the gas-phase dissociative electron attachment e⁻ + Ti(NEt2)2 → Ti(NEt2)⁻ + NEt2 was studied in ωB97M-V//ωB97X-D3(BJ) (remark: not checked against measurements), where its thermochemical threshold at 0 K equals 2.73 eV. (Y, P) co-doped monoclinic HfO2 (P21/c) with 9.38% Y and 9.38% P on the cation sites (stress-free, one quasi-random Hf26Y3P3O64 cell) was studied in r2SCAN+rVV10, where its Y effective coordination number equals 6.2, its average bond length lav of Y equals 2.240 Å, its Hf effective coordination number equals 6.3, its average bond length lav of Hf equals 2.112 Å, its P effective coordination number equals 4.0 and its average bond length lav of P equals 1.555 Å. the gas-phase ligand-exchange reaction AlF3 + AlI3 → AlF2I + AlFI2 was studied in collision-limit rate theory on ωB97M-V//ωB97X-D3(BJ) (remark: not checked against measurements; no saddle was found, and the real rate may be far lower; the pair may be trapped as a complex), where its log10 of an upper limit on the rate constant (cm³ molecule⁻¹ s⁻¹) at 100 °C in the high-pressure limit equals -9.6, its log10 of an upper limit on the rate constant (cm³ molecule⁻¹ s⁻¹) at 200 °C in the high-pressure limit equals -9.6, its log10 of an upper limit on the rate constant (cm³ molecule⁻¹ s⁻¹) at 300 °C in the high-pressure limit equals -9.5 and its log10 of an upper limit on the rate constant (cm³ molecule⁻¹ s⁻¹) at 400 °C in the high-pressure limit equals -9.5. An O atom (neighbours Ga at 1.83 Å (which has 5 O), Zn at 1.90 Å (4 O), Zn at 1.94 Å (4 O); 3.6 Å from the defect) at an O vacancy holding one H (charge +1; as H on metal; the missing O was bonded to 2 In and 2 Ga; nearest metals Ga at 1.9 Å, In at 2.2 Å, Ga at 2.6 Å, In at 2.8 Å and In at 3.5 Å) in amorphous InGaZnO4 (cooled at 270 K/ps) was studied in r2SCAN ΔSCF (remark: not checked against measurements; a learned potential made the glass; without the cell's charged background, about 0.2 eV higher per unit of positive charge), where its O 1s XPS binding energy shift vs. the mean over O atoms in the defect-free film equals -0.71 eV. An N atom (bonded to 3 C and Ni; one of 2 alike) of gaseous bis(1-dimethylamino-2-methyl-2-propoxo)nickel (Ni(dmamp)2) (isolated molecule) was studied in r2SCAN on r2SCAN+rVV10 geometries, where its atoms-in-molecules (AIM) charge on N in the ground state equals -1.05 e and its Bader atomic charge q(N) in the core-hole final state, hole charge counted equals -1.11 e. Within r2SCAN, an In atom (bonded to 7 O; 2.66 Å from the defect) at an O vacancy holding two H (charge +2; as one H on metal and a hydroxyl; the missing O was bonded to 4 In; nearest metals In at 2.1 Å, In at 2.2 Å, In at 2.3 Å, In at 2.6 Å and In at 3.6 Å) in a-InGaO (In:Ga = 2:1) (remark: such values missed their lab check, which had only other elements; a learned potential made the glass; the sign means little, as η is near 1) is found to have a C_Q (e²qQ/h) of ¹¹⁵In of 285 MHz and an electric-field-gradient (EFG) asymmetry η of 1. The reaction O-[C2H6ClSi]* + MoCl5 → O-MoCl4* + [C2H6ClSi]Cl at a full inhibitor layer of dichlorodimethylsilane (bound by SiMe2Cl2 + H* → SiC2H6Cl* + HCl; 2.8 per nm²) on non-crystalline SiO2 with 4.1 surface OH groups per square nanometer (1.45 nm² cell, gas at 10 Pa) was studied in transition-state theory on HSE06-D3(BJ)//r2SCAN+rVV10 (remark: not checked against measurements; an unconfirmed saddle; one patch of a glass that a learned potential made; the slab has a lower form; with estimated vibrations), where its log10 of the net rate per site in s⁻¹ at 250 °C, ignoring competing reactions equals -21.9, its log10 of the net rate per site in s⁻¹ at 400 °C, ignoring competing reactions equals -17.5 and its log10 of the net rate per site in s⁻¹ at 550 °C, ignoring competing reactions equals -14.6. Within PBEsol, the band of the skeletal bend at S bonded to C and two Hf (mixed with the skeletal bend at Hf bonded to six O and S; skeletal bend at CH2 bonded to C and S; one mode per cell) at the reacting site after the step OH* + EtSH → SEt* + H2O on OH-covered monoclinic HfO2(-111) (2.3 terminal OH nm⁻², 2.3 bridging OH nm⁻²) (1.3 nm² cell) (remark: not checked against measurements; the product may have lower forms) is found to have an integrated IR absorption intensity per cell, polarised along the surface normal of 0.6 km/mol. An O atom (neighbours Ga at 1.81 Å (which has 4 O), In at 2.08 Å (5 O), In at 2.20 Å (6 O); 2.58 Å from the defect) at interstitial H (charge -1; as H on metal; nearest metals In at 1.8 Å, Ga at 2.7 Å, In at 2.8 Å, Ga at 2.9 Å and Ga at 3.1 Å) in amorphous In-Ga oxide (In:Ga = 1:1) was studied in LAK on r2SCAN geometries (remark: such values missed their lab check; a learned potential made the glass; usually not the lowest form at this charge), where its NQCC C_Q for ¹⁷O equals 4.40 MHz and its electric-field-gradient (EFG) asymmetry η equals 0.13. A C atom (in C6H18N3Sn; bonded to 3 H and N; C-N 1.44 Å; one of 5 alike) of reacted Sn(NMe2)4 (split into C6H18N3Sn (on Al and Ru) and C2H6N (on Al and Ru)) on pristine RuAl(110) (coverage 1.00 per nm²) was studied in r2SCAN ΔSCF on r2SCAN+rVV10 geometries (remark: not checked against measurements; other products may be lower), where its vacuum-referenced C 1s binding-energy shift (using the adsorbate-free surface work function) relative to C bonded to 3 H and N in gaseous Sn(NMe2)4 equals -1.14 eV, its ΔEB(C 1s), initial-state part (vs. C bound to 3 H and N in gas-phase Sn(NMe2)4, adsorbate-free surface WF added) equals 0.96 eV and its final-state (screening) part of the C 1s shift (relative to C bonded to 3 H and N in gaseous Sn(NMe2)4, after adding the adsorbate-free surface's work function) equals -2.10 eV. Within rev-vdW-DF2, Rh(hfac)(CO)2 adsorbed on Rh(111) (hfac: hexafluoroacetylacetonate) (remark: this method missed its lab check) is found to have a ΔE_ads (negative for stable adsorption) of -3.38 eV and a formation energy E_f with respect to solid rhodium and gaseous CH4, H2O, HF and H2 of 10.71 eV. Within r2SCAN+rVV10, wurtzite ZnO with Ca on 8.33% of the cation sites ((0001) film at 0% biaxial strain, one quasi-random Zn44Ca4O48 cell) is found to have a volume/cation of 24.13 Å^3, a ratio of lattice constants c/a of 1.592, an average internal cell parameter u, in units of c of 0.3834 and a σin-plane, mean (+ tensile, − compressive) of 0.0 GPa. Within LAK on r2SCAN geometries, a metal with a share of the trapped electrons at an O vacancy holding one H (charge -1; with two electrons trapped on metals) in amorphous InGaZnO_x (In/Ga/Zn molar ratio 1/2/1) (remark: such values missed their lab check, which had only other elements; a learned potential made the glass; some sites may ionize in a larger cell; some sites aren't minima in HSE06; some sites include a lasting rearrangement of the glass; most sites are probably less stable than at charge +1) is found to have a site-averaged magnitude of C_Q for ¹¹⁵In (11 sites with In in that position) of 317 MHz, a ¹¹⁵In C_Q magnitude (min. of 11 In sites) of 105 MHz, a ¹¹⁵In quadrupole coupling e²qQ/h (C_Q), largest magnitude among 11 sites occupied by In of 395 MHz and a SD (1σ) of abs(C_Q) for ¹¹⁵In over 11 In sites of 83 MHz. Within PBEsol, an iron substitutional on silicon (Fe_Si) in cubic CoSi (P2_13, no. 198) (remark: not checked against measurements) is found to have an E_f − E_f,min for Fe sites, Co-rich limit bounded by zero native defect formation energy of 0.00 eV, an E_f − E_f,min for Fe sites, Si-rich limit bounded by zero native defect formation energy of 3.49 eV and a ΔEf relative to the most stable Fe site (midpoint chemical potentials) of 1.45 eV. F in place of one Ti atom in the top plane of the Si/Ti-terminated C54-TiSi2(131) surface (axes a < b < c, F relaxes off the site) was studied in rev-vdW-DF2 (remark: this method missed its lab check on pure metals; metastable, as the impurity lies lower away from the site; reference state: a host atom moved far off its site), where its segregation energy relative to the equivalent site 4.6 Å below the surface (negative if this site is favored) equals -3.61 eV. Within r2SCAN, Al-segregated Cu(111)/3C-SiC(-1-1-1) coincidence interface, C-terminated (one solute atom per 0.72 nm², matched at 13:9 surface cells, rotated by 13.9°, SiC strained by -1.4% and -1.4%) (remark: this method missed its lab check; an idealized interface, with no sites tried inside the SiC; includes a transfer of charge that parted faces wouldn't have) is found to have a free-surface minus interface segregation energy per solute atom (Rice-Wang, negative = embrittling), with the solute on the SiC fracture surface of -1.38 eV and a ΔW_sep (solute on the SiC fracture surface) of -0.31 J m⁻². Within transition-state theory with Eckart tunneling on r2SCAN-D4//ωB97X-D3(BJ), the gas-phase reaction SiCl3(CH2CH2CH3) + cyclo[OSiH2OSiH2OSiH2OSiH2] → SiCl2(CH2CH2CH3)(OSiH2OSiH2OSiH2OSiH2Cl) (second reactant: a molecular model of a siloxane ring of four Si; surface modeled: silica) (remark: not checked against measurements; part of the path wasn't followed, so the barrier may be higher) is found to have a log₁₀ of the second-order rate constant (cm³ molecule⁻¹ s⁻¹) in the infinite-pressure limit at 100 °C of -33.3, a log₁₀ of the second-order rate constant (cm³ molecule⁻¹ s⁻¹) in the infinite-pressure limit at 200 °C of -29.8, a log₁₀ of the second-order rate constant (cm³ molecule⁻¹ s⁻¹) in the infinite-pressure limit at 300 °C of -27.5 and a log₁₀ of the second-order rate constant (cm³ molecule⁻¹ s⁻¹) in the infinite-pressure limit at 400 °C of -25.8. Within LC-ωPBE-D3(BJ)/SMD//B3LYP-D4 with no outer waters, the aqueous conversion of [Sc(C3H2O4)(H2O)4]⁺ (octahedral, singlet, ligand bound by 2 carboxyl O) to [Sc(C3H2O4)(H2O)5]⁺ (capped trigonal prismatic, singlet, ligand bound by 2 carboxyl O) (balanced by liquid water; ligand, in any protonation state: malonate) (remark: not checked against measurements) is found to have a standard Gibbs energy difference (products − reactants) at 25 °C of 13.8 kJ mol⁻¹. Within ωB97X-D3(BJ), gaseous CF2=CH (name: 2,2-difluorovinyl radical) is found to have a net charge on the CH group from Hirshfeld population analysis of -0.01 e, a stockholder (Hirshfeld) charge on the C atom that carries no H of 0.12 e, a partial charge per F atom (Hirshfeld) of -0.06 e, an unpaired spin population on the CH group from Hirshfeld analysis of 0.89, a Hirshfeld spin density on the carbon bearing no hydrogen atoms of 0.06 and a Hirshfeld spin population per F atom of 0.04. An O atom (neighbours Ga at 1.82 Å (which has 4 O), Ga at 1.87 Å (5 O), Ga at 1.94 Å (5 O); 3.14 Å from the defect) at an O vacancy (charge +2; the missing O was bonded to 3 Ga; nearest metals Ga at 1.8 Å, Ga at 2.2 Å, Ga at 2.4 Å, Ga at 2.4 Å and Ga at 3.2 Å) in amorphous Ga2O3 was studied in r2SCAN with half a core hole (remark: such values missed their lab check; a learned potential made the glass; includes a lasting rearrangement of the glass), where its O K-edge onset energy relative to that of the same atom in the defect-free cell equals 0.62 eV and its O K-edge XAS centroid shift vs. the same atom in the defect-free structure equals 0.65 eV. Within LDA, Mg/Hf co-substituted wurtzite GaN with cation-site fractions of 25% Mg and 25% Hf (stress-free, one quasi-random Ga24Mg12Hf12N48 cell) (remark: not checked against measurements) is found to have a stiffened longitudinal acoustic velocity along c of 5.77 km s⁻¹. A surface Ti atom (bonded to 5 N, and to C of the adsorbate; 0.1 Å below the adsorbate-free surface's top heavy atom) beside reacted SiMe3Cl (split into C3H9Si (on N and Ti) and Cl (on Ti)) on pristine TiN(100) (coverage 0.86 per nm²) was studied in RPBE ΔSCF on r2SCAN+rVV10 geometries (remark: its lab check passed, but had no case like this; other products may be lower), where its Ti 2p3/2 CLS relative to the substrate component equals -0.04 eV. A carbon substitutional on boron (C_B) in cubic BN (F-43m, no. 216) (charge +1, atom: C with 4 N at 1.51 Å, part of the defect) was studied in r2SCAN ΔSCF (remark: such values missed their lab check), where its ΔEB(C 1s) relative to C_N (q = -1) equals 9.69 eV, its initial-state C 1s binding-energy shift with respect to the C_N defect with charge -1 equals 9.95 eV and its final-state screening term in ΔEB(C 1s) relative to C_N(q = -1) equals -0.26 eV. Within PBEsol, layered hexagonal (held flat) AlN (clamped to the wurtzite phase's (0001) plane at +3% biaxial strain) (remark: not checked against measurements) is found to have an a of 3.206 Å and a unit-cell parameter c of 4.257 Å. Within HSE06, a vacancy of N in Si2N2O (Cmc21) (charge -2, spin 1/2, about C1 symmetry, nucleus: Si with 1 O at 1.72 Å, 2 N at 1.88 to 1.98 Å and 2 Si at 2.36 to 2.37 Å, with the most spin) (remark: the isotropic part lacks core polarization) is found to have an isotropic HFCC of ²⁹Si of -432 MHz and a ²⁹Si anisotropic hyperfine parameter b (with A∥ = a + 2b) of -23.6 MHz. TaI3 adsorbed on the N termination of epsilon-TaN(10-11) was studied in rev-vdW-DF2 (remark: some starts fell apart, so it may be short-lived), where its change in zero-point energy upon adsorption equals 0.02 eV, its net Bader charge of the adsorbate equals -0.13 e, its adsorption-induced work function shift Δφ for a surface area of 1.12 nm² per adsorbate equals -0.17 eV and its highest-frequency harmonic mode of the adsorbate equals 190 cm⁻¹. Within PBEsol, 1L-GeS in the SnS-type phase (at +2% biaxial strain, in a form with the polar displacement turned along the zigzag axis, on the polar form's lattice) (remark: not checked against measurements) is found to have a relative energy E_rel with the polar configuration as reference of 124.57 meV per 4-atom cell. A C atom (in C3H9Si; bonded to 3 H and Si; one of 3 alike) of the adsorbed product of the step O-H* + SiMe3Cl → O-SiMe3* + HCl on hydroxylated α-Al2O3(0001) slab carrying 15.3 bridging OH groups per square nanometer of surface (coverage 0.73 per nm²) was studied in r2SCAN on r2SCAN+rVV10 geometries (remark: the product may have lower forms), where its atoms-in-molecules (AIM) charge on C in the ground state equals -0.71 e, its Bader atomic charge q(C) in the core-hole final state, hole charge counted equals -1.39 e, its ΔN_Bader of the adsorbate (core-hole state minus ground state, overestimates charge transfer) equals 0.10 and its spread of the C 1s initial-state shifts across like atoms (highest minus lowest) equals 0.37 eV. Within rev-vdW-DF2, interstitially dissolved O in the subsurface region of NiSi(111) terminated by Ni and Si (axes b < a < c, 1.3 O atoms/nm², most stable site up to 2.15 Å deep) (remark: a host atom moved far off its site; metastable, as a structure with a displaced host atom lies over 1 eV lower) is found to have a Δz of O from the topmost clean-surface atoms (positive outward) of -2.33 Å, a shortest O–Si distance of 1.77 Å, a shortest O–Ni distance of 1.97 Å and an atoms-in-molecules (AIM) charge of oxygen of -1.52 e. gaseous GaOI (name: iodooxogallium) was studied in CCSD(T)//ωB97X-D3(BJ) (remark: not checked against measurements; probably a little low, as the bonds to iodine come out too short), where its EA_vert equals 0.82 eV and its first VDE of the corresponding monoanion equals 2.70 eV. Ti on Hf's site near the interface of amorphous HfO2 on amorphous SiO2 (0.4 Å into the amorphous HfO2 from interface 2, at a site bonded to 7 O) was studied in TASK (remark: one site in one model; includes a wider rearrangement of the stack; not converged with the cell's size; the same calculation in HSE06 missed its lab check), where its effective U for charge state -2 equals -0.08 eV and its effective U for charge state -3 equals 0.51 eV. the gas-phase reaction ZnMe(dmae) → ZnMe + dmae (dmae: 2-dimethylaminoethoxo) was studied in a collision-limit estimate on ωB97M(2)//PBE0-D3(BJ) (remark: not checked against measurements), where its log10(k∞,max/s⁻¹) at 200 °C equals -27.4, its log10(k∞,max/s⁻¹) at 300 °C equals -19.2 and its log10(k∞,max/s⁻¹) at 400 °C equals -13.5.